Simulation summary

When Zr3TaC4 [Pm-3m, No. 221] is calculated with r2SCAN, the calculated band-gap energy is 0.0 eV.